{"compound": "cubic AlPdLi2", "space_group": "F-43m", "system": "neutral antisite lithium on the palladium sublattice, simulation box of 32 atoms", "method": "DFT (PBE)", "remark": "doubtful", "near-Fermi-level density of states (DOS, window half-width ≈ 0.4 eV) [states/eV per atom]": 0.366}
{"compound": "TaWMoP3", "space_group": "P3m1", "system": "neutral Ta interstitial, 24-atom cell", "method": "WC", "near-Fermi-level density of states (DOS, window half-width ≈ 0.4 eV) [states/eV per atom]": 0.453}
{"compound": "orthorhombic ordered Hf0.6Zr0.4N", "space_group": "Immm", "system": "neutral vacancy on the nitrogen sublattice (site 3 of 3), simulation box of 30 atoms", "method": "DFT (PBEsol)", "near-Fermi-level density of states (DOS, window half-width ≈ 0.4 eV) [states/eV per atom]": 0.305}
{"compound": "monoclinic Ir2RuWO8", "space_group": "P2/m", "method": "rSCAN", "near-Fermi-level density of states (DOS, window half-width ≈ 0.4 eV) [states/eV per atom]": 0.444}
{"compound": "trigonal AlIn2P2Sb", "space_group": "P-3m1", "system": "neutral vacancy on the indium sublattice, simulation box of 24 atoms", "method": "DFT-LDA", "near-Fermi-level density of states (DOS, window half-width ≈ 0.4 eV) [states/eV per atom]": 0.393}
{"compound": "tetragonal MoReO6", "space_group": "P4mm", "method": "r2SCAN meta-GGA", "near-Fermi-level density of states (DOS, window half-width ≈ 0.4 eV) [states/eV per atom]": 0.172}
{"compound": "trigonal TaSi3C4", "space_group": "P3m1", "system": "neutral vacancy on the tantalum sublattice, simulation box of 32 atoms", "method": "DFT-LDA", "remark": "doubtful", "near-Fermi-level density of states (DOS, window half-width ≈ 0.4 eV) [states/eV per atom]": 0.162}
{"compound": "monoclinic ordered W0.6Mo0.4N", "space_group": "Cm", "system": "neutral boron interstitial defect, simulation box of 30 atoms", "method": "DFT (PBEsol)", "near-Fermi-level density of states (DOS, window half-width ≈ 0.4 eV) [states/eV per atom]": 0.405}
{"compound": "Ti2TaAlC2", "space_group": "P63/mmc", "method": "DFT (PBE)", "near-Fermi-level density of states (DOS, window half-width ≈ 0.4 eV) [states/eV per atom]": 0.346}
{"compound": "211 MAX phase AlZr2C", "system": "sulfur replacing carbon, 1 of 8 replaced", "method": "DFT (PBE)", "near-Fermi-level density of states (DOS, window half-width ≈ 0.4 eV) [states/eV per atom]": 0.406}
{"compound": "In", "space_group": "Im-3m", "system": "Cd substituting for In, 1 in 32", "method": "DFT (PBEsol)", "remark": "doubtful", "near-Fermi-level density of states (DOS, window half-width ≈ 0.4 eV) [states/eV per atom]": 0.500}
{"compound": "monoclinic ordered Ga0.6Al0.4As0.2Sb0.8", "space_group": "Cm", "system": "neutral vacancy on the antimony sublattice (site 3 of 4), simulation box of 30 atoms", "method": "DFT-LDA", "remark": "doubtful", "near-Fermi-level density of states (DOS, window half-width ≈ 0.4 eV) [states/eV per atom]": 0.163}